## amorphous HfO₂ with 6.7 OH/nm², reaction [C4H9S]* + ZnEt2 → Et* + [C4H9S]ZnEt (ZnEt2 = diethylzinc) at a full inhibitor layer of butanethiol (bound by BuSH + OH* → C4H9S* + H2O; 3.3 per nm²), 1.19 nm² cell, gas at 10 Pa
transition-state theory on ωB97M-V//r²SCAN+rVV10 results
remark: not checked against measurements; from a constrained structure, not a true saddle; one patch of a glass that a learned potential made; the constraint may raise the top; with estimated vibrations
log10 of the surface reaction rate constant relative to the adsorbed state, k in s⁻¹, T = 250 °C: 7.3